First-principles data

GGA-PBEsol gives rock-salt BaS [Fm-3m] (at 3 GPa) an orientation-averaged phonon thermal conductivity at 300 K of 9.908 W/(m·K) and a directionally averaged lattice thermal conductivity at 300 K without isotope scattering of 10.01 W/(m·K). revPBE predicts that tetragonal CsHF2 has an average volume per atom of 20.4 Å³/atom. r²SCAN predicts that WTa2Pt [P4/mmm] has an elastic-constant Debye temperature T_D of 285.8 K. GGA-PBEsol predicts that NiAgCu2 [I4/mmm] (remark: doubtful) has a DOS near E_F (about ±0.2 eV) of 0.446 states/eV per atom. PBE+D3 gives CsCl [P63/mmc] a total energy with respect to the CsCl structure type of 84.34 meV atom⁻¹. GGA-PBEsol gives cubic CdTe (+1.5% uniaxial strain along [001]) a theoretical band-gap energy of 0.59 eV. Experimentally, unstrained CdTe (F-43m) has a band gap of 1.47 eV (direct). GGA-PBEsol predicts that wurtzite CdS [P63mc] (at 1.5 GPa) has a unit-cell parameter a of 4.098 Å, a c-axis length of 6.671 Å, a crystal density of 4.946 g/cc, an avg. NN distance r_NN of 2.506 Å, a shortest S–neighbor distance in the first coordination shell of 2.506 Å and a distance from S to its farthest first-shell neighbor of 2.511 Å. In the lab, CdS (hexagonal, P63mc) at ambient pressure shows a = 4.136, c = 6.713 Å and a density of 4.82 g/cm³ (298 K). HSE06@PBE gives AlGaN2 [P-4m2] a theoretical band-gap energy of 4.08 eV.